When the (10-10) surface of Ge2 Ni6 Si1 (P-62m, no. 189) (thickness t = 22.2 Å) is calculated with r²SCAN, the calculated E_g is 0.00 eV.